Crystal  Space group  Case  Method  Remark  Result
monoclinic Bi2 F1 In1 O4  C2/m, monoclinic  -  MACE-MPA-0 (machine-learned potential)  -  V/N 15 Å³ per atom
hexagonal As1 C2 Hf4 In1  P-6m2, hexagonal  -  rSCAN  doubtful: it includes the strain energy of another functional's geometry  E_f -1.0 eV/atom
tetragonal As1 Pd5 V1  P4/mmm, tetragonal  -  DFT (PBEsol)  -  computed bandgap energy 0.0 eV
YbLa2O4I  P4/mmm  +3% biaxial strain in the (001) plane  DFT (PBEsol)  4f levels left out  computed minimum vertical band gap 2.692 eV
monoclinic Ge1 S2 Se2 W1  C2/m, monoclinic  -  r2SCAN meta-GGA  -  density of states within about 0.2 eV of the Fermi energy 0.350 states/eV per atom
orthorhombic Ni1 Ru7  Pmmm, orthorhombic  -  MACE-MPA-0 (machine-learned potential)  without LO-TO splitting  highest-frequency Γ mode without LO–TO splitting 192 cm-1
tetragonal As4 Be1 Ge2 Mg1  I-42m, tetragonal  -  r2SCAN meta-GGA  -  E_f -0.3 eV/atom
rhombohedral Co1 Ga1 Mn1 Ru1  R3m, rhombohedral  lattice fixed to that of MnRuIrGa  HSE06 hybrid DFT  -  computed bandgap energy 0.0 eV